When Zr3SiO [Cmcm] is calculated with r2SCAN+rVV10, the enthalpy of formation is -1.7 eV per atom.
We ran r2SCAN+rVV10 on Si2Te3 [P-31m] and found that its volume per atom is 28 A^3/atom.
We ran HSE06 on Zn7S4Se3 [No. 146] and found that its theoretical largest spacing between adjacent energy levels near the Fermi level is 2.823 eV and its theoretical HOMO-LUMO gap is 2.823 eV.
When ordered InP0.5As0.25Sb0.25 [No. 156] is calculated with HSE06 (remark: doubtful: the gap is so narrow that the bands may be inverted), the CBM effective mass is 0.04 m0.